Simulation summary

Calculations on Al(N(CH3)2)3Cl adsorbed on Al-terminated Ni2Al3(10-11) with rev-vdW-DF2 yield a nearest-neighbour distance from adsorbate Al to surface Al of 3.15 Å, a smallest bond length between N of the adsorbate and Al of the surface of 2.08 Å, a longest aluminum-nitrogen bond length in the adsorbate of 1.97 Å, a longest carbon-nitrogen bond length in the adsorbate of 1.50 Å and an adsorbate Al–Cl bond length of 2.17 Å. With rev-vdW-DF2, we obtain for AlI<sub>3</sub> on θ-CuAl<sub>2</sub>(001), Al-terminated, precovered with dmap at 2.2 nm⁻² (1.83 nm² cell, dmap: 1-dimethylamino-2-propoxide) (remark: the surface itself rearranges) a nearest-neighbour distance from adsorbate Al to surface Al of 2.54 Å, a smallest bond length between I of the adsorbate and Al of the surface of 2.97 Å and a longest aluminum-iodine bond length in the adsorbate of 2.73 Å. Calculations on AlH(CH<sub>3</sub>)/Al-terminated RuAl(100) with an Cl precoverage of 5.6 nm⁻² (cell cross-section 1.07 nm^2) with rev-vdW-DF2 (remark: the search may have missed a lower arrangement of the layer) yield a nearest-neighbour distance from adsorbate Al to surface Al of 2.58 Å, a smallest bond length between Al of the adsorbate and Ru of the surface of 2.66 Å, a smallest bond length between H of the adsorbate and Al of the surface of 1.73 Å, an adsorbate Al–C bond length of 1.97 Å, a longest carbon-hydrogen bond length in the adsorbate of 1.11 Å and an adsorbate Al–H bond length of 1.73 Å. Calculations on Al(CH<sub>3</sub>O)I<sub>2</sub> adsorbate on D0₂₃-type ZrAl<sub>3</sub>(110), Al termination with rev-vdW-DF2 yield a nearest-neighbour distance from adsorbate Al to surface Al of 2.80 Å, a smallest bond length between Al of the adsorbate and Zr of the surface of 2.82 Å, a smallest bond length between O of the adsorbate and Al of the surface of 1.88 Å, a smallest bond length between I of the adsorbate and Al of the surface of 2.85 Å, an adsorbate C–H bond length of 1.10 Å and an adsorbate Al–O bond length of 1.85 Å.